DFT results

Mg5Pd6Cu in Immm; r2SCAN; product of resistivity and electron mean free path along the least favourable axis 18.8 ×10⁻¹⁶ Ω m²
C17H21N in P-1; r²SCAN+rVV10; average Bader charge of C 0.05 e; average Bader charge of H 0.01 e; average Bader charge of N -1.07 e
HgSn3SbP in P21/m; r²SCAN+rVV10; orbital-resolved DOS at EF for Hg 5d (eV⁻¹ per Hg atom) 0.011; orbital-resolved DOS at EF for Sn 5s (eV⁻¹ per Sn atom) 0.048; orbital-resolved DOS at EF for Sn 5p (eV⁻¹ per Sn atom) 0.35; orbital-resolved DOS at EF for Sb 5s (eV⁻¹ per Sb atom) 0.041; orbital-resolved DOS at EF for Sb 5p (eV⁻¹ per Sb atom) 0.18; orbital-resolved DOS at EF for P 3p (eV⁻¹ per P atom) 0.15
NaAgRuCl6 in P-31c; r²SCAN+SOC; magnetocrystalline anisotropy constant 0.34 MJ/m³; MAE 0.45 meV per magnetic atom
Y3Rh2Ge7 in Cmmm; r2SCAN; Drude plasma energy ħΩ_p 4.13 eV; root mean square (RMS) electron velocity on the Fermi surface 5.43 ×10⁵ m/s; ρ·λ 16.9 ×10⁻¹⁶ Ω m²; smallest intraband plasma frequency 2.79 eV; max. plasma freq. 4.80 eV; resistivity scaling figure of merit ρλ for the best axis 13.2 ×10⁻¹⁶ Ω m²
CsNaGeF6 in Pbcm; r2SCAN; E_f -2.97 eV atom⁻¹
Ta2VO6 in C2/m; r²SCAN+U; ratio of bulk modulus to shear modulus 1.91; longitudinal speed of sound 5.27 km s⁻¹; shear wave velocity 2.93 km s⁻¹; Debye-averaged speed of sound 3.26 km s⁻¹; θD 417 K; amorphous limit of the lattice thermal conductivity 1.1 W/(m·K)
RhAuGe2 in R-3m; r2SCAN; germanium 4p occupation number per atom 2.6; occupied Ge 4p band center relative to the Fermi level -3.98 eV
HfMnSi in I4/mmm; r²SCAN+SOC; magnetocrystalline anisotropy constant 4.97 MJ/m³; MAE 1.4 meV per magnetic atom
Ba3As2P4O16 in C2/c; r2SCAN; conduction-band effective mass at 2° from the c axis 3.3 mₑ
CuAg8 in I4/mmm; r2SCAN; modulus of rigidity (G) 31.0 GPa; Young's modulus 84.8 GPa; negative ratio of transverse to axial strain 0.37; crystal density 10.3 g/cm³; bulk modulus (K) 107 GPa; A^U 1.5
LaOs2Al2B in P4/mmm; r2SCAN; Os–B nearest-neighbor distance 2.12 Å; Os–Al nearest-neighbor distance 2.56 Å; La–B nearest-neighbor distance 2.83 Å
Rh5In4Sn in P4/mmm; r2SCAN; orbital-resolved DOS at EF for Rh 4d (eV⁻¹ per Rh atom) 0.51; orbital-resolved DOS at EF for In 5s (eV⁻¹ per In atom) 0.029; orbital-resolved DOS at EF for In 5p (eV⁻¹ per In atom) 0.16; orbital-resolved DOS at EF for Sn 5s (eV⁻¹ per Sn atom) 0.10; orbital-resolved DOS at EF for Sn 5p (eV⁻¹ per Sn atom) 0.29
CsRb2BAs2 in C2/c; r²SCAN+rVV10; effective mass of electrons along the crystallographic b axis 0.42 mₑ; me* (18° from c*) 0.48 mₑ; electron effective mass in a direction tilted 18 degrees from the a axis 0.59 mₑ
Ba2Sr6PdAu in Fm-3m; r2SCAN; volume-normalized absorption cross section of a small nanosphere in water (400–700 nm) 47 μm²/μm³; volume-normalized absorption cross section of a small nanosphere in water (700–1350 nm) 9.3 μm²/μm³
Mn7Sb10O18Br8 in P-1; r²SCAN+U+rVV10; density-of-states mass md* for holes 7.7 mₑ; valence band effective density of states Nv at 300 K 5.3e+20 per cm³; energy offset ΔE to the next same-spin valence band 0.05 eV